Computed values

r2SCAN+rVV10 with HSE06 band edges predicts that Pnma GaO2H(100) on Fm-3m KCl(100) has a band offset VBM(GaO₂H) − VBM(KCl) of -1.07 eV and a band offset CBM(GaO₂H) − CBM(KCl) of -2.14 eV.
r2SCAN+rVV10 with HSE06 band edges gives I41/amd TaBO4(100) on Fd-3m Ge(110) a band offset VBM(TaBO₄) − VBM(Ge) of -3.92 eV and a band offset CBM(TaBO₄) − CBM(Ge) of 0.704 eV.
r2SCAN+rVV10 with HSE06 band edges gives cubic GaSb(110) on a cubic La₂Hf₂O₇(110) substrate a band offset VBM(GaSb) − VBM(La₂Hf₂O₇) of 3.42 eV and a band offset CBM(GaSb) − CBM(La₂Hf₂O₇) of -1.87 eV.
r2SCAN+rVV10 with HSE06 band edges predicts that cubic Cs₂SnCl₆(111) on a rhombohedral Sb₂Te₂Se(0001) substrate has a band offset VBM(Cs₂SnCl₆) − VBM(Sb₂Te₂Se) of -3.15 eV and a band offset CBM(Cs₂SnCl₆) − CBM(Sb₂Te₂Se) of 0.558 eV.
r2SCAN+rVV10 with HSE06 band edges gives hexagonal K₃Bi(0001) on a cubic Si(111) substrate a band offset VBM(K₃Bi) − VBM(Si) of 0.458 eV and a band offset CBM(K₃Bi) − CBM(Si) of -0.488 eV.
r2SCAN+rVV10 with HSE06 band edges gives 1:2 ordered perovskite Ba₃MgNb₂O₉(112̄0) on a cubic GaAs(110) substrate a band offset VBM(Ba₃MgNb₂O₉) − VBM(GaAs) of -3.56 eV and a band offset CBM(Ba₃MgNb₂O₉) − CBM(GaAs) of -0.609 eV.
r2SCAN+rVV10 with HSE06 band edges predicts that P21/c ZrO2(110) on I4/mmm Ba2HfS4(101) has a band offset VBM(ZrO₂) − VBM(Ba₂HfS₄) of -1.51 eV and a band offset CBM(ZrO₂) − CBM(Ba₂HfS₄) of 2.07 eV.
r2SCAN+rVV10 with HSE06 band edges predicts that tetragonal Ba₂ZrO₄(001) on a tetragonal AlInP₂(100) [zincblende (110)] substrate has a band offset VBM(Ba₂ZrO₄) − VBM(AlInP₂) of -1.29 eV and a band offset CBM(Ba₂ZrO₄) − CBM(AlInP₂) of 1.13 eV.
r2SCAN+rVV10 with HSE06 band edges gives trigonal SnS₂(0001) on a rhombohedral RbSmO₂(0001) substrate (remark: 4f levels left out) a band offset VBM(SnS₂) − VBM(RbSmO₂) of -1.40 eV and a band offset CBM(SnS₂) − CBM(RbSmO₂) of -4.00 eV.
r2SCAN+rVV10 with HSE06 band edges gives trigonal GeO₂(011̄1) on a cubic Lu₂O₃(100) substrate, coincidence cell 2 a band offset VBM(GeO₂) − VBM(Lu₂O₃) of -2.50 eV and a band offset CBM(GeO₂) − CBM(Lu₂O₃) of -2.78 eV.
r2SCAN+rVV10 with HSE06 band edges predicts that orthorhombic BiF₃(101) on a rhombohedral Sb₂Te₂Se(0001) substrate, coincidence cell 2 has a band offset VBM(BiF₃) − VBM(Sb₂Te₂Se) of -4.17 eV and a band offset CBM(BiF₃) − CBM(Sb₂Te₂Se) of 1.39 eV.
r2SCAN+rVV10 with HSE06 band edges predicts that cubic CdTe(110) on a perovskite YScO₃(001) substrate has a band offset VBM(CdTe) − VBM(YScO₃) of 1.93 eV and a band offset CBM(CdTe) − CBM(YScO₃) of -3.09 eV.